- Co₅Ni₇ (space group Cmmm, orthorhombic): r2SCAN ρ 9.24 g/cc, decomposition energy (negative if stable) 19 meV per atom, E_coh per atom 4.66 eV per atom, DOS(EF) 0.79 per eV per atom
- CrSiTeO₈ (space group P2₁/c, monoclinic): r2SCAN+rVV10 ρ 3.63 g/cc, decomposition energy (negative if stable) 58 meV per atom, E_coh per atom 4.85 eV per atom
- PrAcAl₂O₆ (space group Fm-3m, cubic): r2SCAN ρ 7.74 g/cc, decomposition energy (negative if stable) 15 meV per atom
- Ni₁₂FeO₁₃ (space group I4/m, tetragonal): r2SCAN+U ρ 6.70 g/cc, decomposition energy (negative if stable) 15 meV per atom
- Ca₂Nd₂Mn₂O₉ (space group P2₁/c, monoclinic): HSE06 ρ 5.80 g/cc, decomposition energy (negative if stable) 19 meV per atom
- V₄AuC₃ (space group P6₃/mmc, hexagonal): r2SCAN ρ 8.52 g/cc, E_coh per atom 6.13 eV per atom, DOS(EF) 0.561 per eV per atom
- CaHfTeO₆ (space group Pna2₁, orthorhombic): r2SCAN ρ 6.45 g/cc, decomposition energy (negative if stable) -14 meV per atom, E_coh per atom 5.67 eV per atom
- CsZr₄N₅ (space group R-3m, rhombohedral): r2SCAN+rVV10 ρ 6.72 g/cc, decomposition energy (negative if stable) 19 meV per atom, E_coh per atom 6.57 eV per atom, DOS(EF) 0.04 per eV per atom
- Ag₃₂Po(SO₄)₈Te₇ (space group R3, rhombohedral): r2SCANh ρ 6.61 g/cc, decomposition energy (negative if stable) -2 meV per atom
- Mo₂CdB₂ (space group I-4m2, tetragonal): r2SCAN ρ 8.69 g/cc, E_coh per atom 5.27 eV per atom, DOS(EF) 0.32 per eV per atom
- ordered LiSr₂Mg₀.₅Zn₁.₅GaN₄ (space group P1, triclinic): r2SCAN ρ 5.20 g/cc, decomposition energy (negative if stable) 29 meV per atom, E_coh per atom 3.67 eV per atom
- Nb4IrB4 (space group Immm): r2SCAN ρ 9.54 g/cc, decomposition energy (negative if stable) 54 meV per atom, E_coh per atom 7.17 eV per atom, DOS(EF) 0.47 per eV per atom
- ZrRuSe (space group P4/nmm, tetragonal): r2SCAN ρ 7.93 g/cc, E_coh per atom 5.60 eV per atom, DOS(EF) 0.646 per eV per atom
- KIr₃O₆ (space group P-31m, trigonal): r2SCAN ρ 7.31 g/cc, decomposition energy (negative if stable) 112 meV per atom, E_coh per atom 4.86 eV per atom, DOS(EF) 0.70 per eV per atom
- Mg₃In₂AlP₃Se₃ (space group Pmn2₁, orthorhombic): r2SCAN+rVV10 ρ 3.67 g/cc, decomposition energy (negative if stable) 68 meV per atom, E_coh per atom 3.68 eV per atom
- CoSbSe (space group Pbca): r2SCAN+rVV10 ρ 7.95 g/cc, decomposition energy (negative if stable) 5 meV per atom, E_coh per atom 3.82 eV per atom [measured: CoSbSe (marcasite type, Pnnm): density = 7.68 g/cm³ (298 K, X-ray density)]
- Ce₂ThCmO₈ (space group P4/mmm, tetragonal): r2SCAN ρ 8.99 g/cc, decomposition energy (negative if stable) 12 meV per atom, E_coh per atom 7.02 eV per atom
- Sb₂Te₃ (space group Pnma, orthorhombic): r2SCAN+D4 ρ 6.11 g/cc, decomposition energy (negative if stable) 29 meV per atom [measured: Sb2Te3 (trigonal, R-3m): density = 6.505 g/cm³]
- GeAs (space group Cmc2₁, orthorhombic): r2SCAN ρ 4.60 g/cc, E_coh per atom 3.43 eV per atom [measured: GeAs (tetragonal high-pressure phase (distorted NaCl), quenched, I4mm): density = 6.1 g/cm³ (X-ray density)]
- Ni₃Al₂Te₂ (space group R-3m, rhombohedral): PBEsol ρ 6.86 g/cc, decomposition energy (negative if stable) 38 meV per atom, DOS(EF) 0.23 per eV per atom
- PmI3 (space group P63/mmc): r2SCAN+D4 ρ 4.23 g/cc, decomposition energy (negative if stable) 81 meV per atom
- Na₃Bi₂O₆ (space group P2/c, monoclinic): r2SCAN ρ 6.03 g/cc, decomposition energy (negative if stable) 51 meV per atom, E_coh per atom 3.62 eV per atom
- AlGeTe (space group R-3m, rhombohedral): vdW-DF3-opt2 ρ 4.45 g/cc, decomposition energy (negative if stable) -30 meV per atom
- Bi₂Mg₆O₉ (space group P-3, trigonal): r2SCAN ρ 5.06 g/cc, decomposition energy (negative if stable) 108 meV per atom, E_coh per atom 4.74 eV per atom
- quaternary Heusler MnFeCoSi: r2SCAN ρ 7.63 g/cc, decomposition energy (negative if stable) 71 meV per atom, E_coh per atom 4.63 eV per atom, DOS(EF) 0.30 per eV per atom
- WPt3 (space group Cm): r2SCAN ρ 20.98 g/cc, decomposition energy (negative if stable) 18 meV per atom, E_coh per atom 6.54 eV per atom, DOS(EF) 0.59 per eV per atom
- TiMoN4H2 (space group Pm): r2SCAN+rVV10 ρ 4.23 g/cc, decomposition energy (negative if stable) 261 meV per atom, E_coh per atom 4.95 eV per atom
- Ti₂Nb₄Cd₄Al₂C₃ (space group P-3m1, trigonal): r2SCAN+rVV10 ρ 7.09 g/cc, decomposition energy (negative if stable) 27 meV per atom, E_coh per atom 5.36 eV per atom, DOS(EF) 0.41 per eV per atom
- Cu₂Al (space group Cmcm, orthorhombic): r2SCAN ρ 6.94 g/cc, decomposition energy (negative if stable) 8 meV per atom, E_coh per atom 4.02 eV per atom, DOS(EF) 0.27 per eV per atom
- Lu3O (space group P-3m1): r2SCAN ρ 9.43 g/cc, decomposition energy (negative if stable) 66 meV per atom, E_coh per atom 5.50 eV per atom, DOS(EF) 0.37 per eV per atom
- Sb₃O₃(BO₃) (space group P-1, triclinic): r2SCAN ρ 4.74 g/cc, decomposition energy (negative if stable) 46 meV per atom, E_coh per atom 4.74 eV per atom
- BaSc8Sn2Te8 (space group Pmma): r2SCAN ρ 5.22 g/cc, decomposition energy (negative if stable) 35 meV per atom, E_coh per atom 4.41 eV per atom, DOS(EF) 0.38 per eV per atom